* Fe4Pd4Ni5, thin film exposing the (100) face, thickness ≈ 9 Å, indices referred to the ordered cell: PBEsol electronic DOS in a window of about ±0.2 eV centered on the Fermi energy 0.848 states/eV per atom, spin polarization P close to the Fermi level -63.68 %, largest single-site spin moment (m_max) 3.143 μ_B
* rhombohedral AgCu (R-3m): r²SCAN electronic DOS in a window of about ±0.2 eV centered on the Fermi energy 0.272 states/eV per atom, mean Fermi speed 12.84 10⁵ m/s
* monoclinic Ta2W4Mo (Cm): MGGAC electronic DOS in a window of about ±0.2 eV centered on the Fermi energy 0.368 states/eV per atom
* tetragonal TaNb2Al (110) (P4/mmm), d_slab = 9.5 Å: r²SCAN electronic DOS in a window of about ±0.2 eV centered on the Fermi energy 0.863 states/eV per atom